Simulation summary

Br2Cl4HfRb2 (C2/m, #12) by LDA (remark: doubtful) → volume 27.1 Å³/atom
CrB-type BNb by rSCAN → density of states within about 0.2 eV of the Fermi level 0.232 states/eV per atom, mean Fermi velocity 6.094 10⁵ m/s
IrLaPtSi2 (P4/nmm, #129) by SevenNet-l3i5 (machine-learned potential) → shear modulus (Hill average) 50.16 GPa, Young's modulus (Hill average) 135.2 GPa, elastic constant C11 211.1 GPa, elastic constant C12 114.5 GPa, elastic constant C13 121.3 GPa, elastic constant C33 194.5 GPa
Pr2Fe2O3Se2 (I4/mmm), -1.5% biaxial strain in the (001) plane by GGA-PBEsol (remark: doubtful) → density of states within about 0.2 eV of the Fermi level 2.183 states/eV per atom
Co2Cu2Fe3 (C2/m, #12) by MS1 → density of states within about 0.2 eV of the Fermi level 0.545 states/eV per atom, spin polarisation near the Fermi level -41.23 %, largest spin moment on one atom 2.675 μB
BaRh3Sn2 (P6/mmm, #191), biaxially strained by -1% in the (11-20) plane by r²SCAN → strain normal to the (11-20) plane 0.882 %
AuK3Sn4 (Pmmn, #59) by GGA-PBEsol → mean electron mass 0.31 m_e
Mn4Ru8SbAs3 (Pm-3m), -2.25% uniaxial strain along [001] by GGA-PBEsol → density 10.58 g/cm³, mean distance to the nearest neighbour 2.568 Å, shortest distance from Ru to its first shell of neighbours 2.538 Å, longest distance from Ru to its first shell of neighbours 3.104 Å, mean transverse strain 0.787 %